First-principles data

Crystal & Space group & Functional & Lattice parameter along the a axis [Å] & Unit-cell edge length c [Å] \\
\hline
Ge₂TbV₄ & P4₂/mnm & GGA-PBE & 8.300 & 3.386 \\